According to PBEsol, the magnesium cadmium selenide MgCd2Se3 (No. 44) has an average volume per atom of 28 Å³/atom.
According to PBEsol, Ta4Pt intermetallic (No. 2) has an average volume per atom of 17 Å³/atom.
At the GAM level, SrSiV2O8 (No. 147) shows an average volume per atom of 14 Å³/atom.
At the r2SCAN level, LaNiPt3Ga6 (P-6m2) shows an average volume per atom of 17 Å³/atom.
At the r2SCAN level, ordered Ta0.375Nb0.625 (No. 229) shows an average volume per atom of 18 Å³/atom.
At the HSE03 level, ordered Sc3AsSe0.5S1.5 (No. 5) shows an average volume per atom of 19 Å³/atom.
At the SCAN level, InAl3As2P2 (Pmm2) shows an average volume per atom of 23 Å³/atom.
At the MACE-MPA-0 (machine-learned potential) level, ordered Ga0.4Al0.6P0.2Sb0.8 (No. 5) shows an average volume per atom of 28 Å³/atom.
At the r²SCAN+D3(BJ)-ATM level, the vanadium niobium oxide VNbO4 (No. 88) shows an average volume per atom of 10 Å³/atom.
According to r²SCAN+SOC, Cs2TaBr4I2 (I4/mmm) has an average volume per atom of 39 Å³/atom.
According to HSE06, the francium scandium selenide FrScSe2 (No. 194) has an average volume per atom of 30 Å³/atom.
According to PET-OMat-S (machine-learned potential), antiperovskite La3InC has an average volume per atom of 29 Å³/atom.
At the r2SCAN level, Pb2Ta2O7 (C2/m) shows an average volume per atom of 18 Å³/atom.
At the r2SCAN level, SrAu2AgZn2 intermetallic (No. 164) shows an average volume per atom of 21 Å³/atom.
At the MACE-MPA-0 (machine-learned potential) level, RuPtNi3Al3 (Amm2) shows an average volume per atom of 13 Å³/atom.
According to PET-OMAD-S (machine-learned potential), Mg4ScTi3Rh4Pt4 (No. 111) has an average volume per atom of 15 Å³/atom.